{"formula": "KCO₂F", "sg": "Cm", "xc": "PBE0", "computed band gap [eV]": 7.84}
{"formula": "NaTh₂O₃F₃", "sg": "P3", "xc": "r2SCAN", "computed band gap [eV]": 4.93}